SrEu2Cl6 (P-3m1), gap: HSE06, wavelength: 589, thickness: 500 by r2SCAN with independent particles and HSE06's gap, at long wavelengths => static refractive index in the independent-particle approximation 1.71, Δn(ω→0) in the IPA 0.001